Simulation summary

AuCuSr4Sb2 (P4/mmm), in the unit cell of Sr4CuAuBi2
functional: GGA-PBEsol
theoretical Eg: 0.18 eV

In2Ga2B4AsP7 (P1), P1 order with 17% unlike pairs
functional: GGA-PBEsol
remark: doubtful: a label or description may not fit the structure that was computed
E_form: -0.12 eV/atom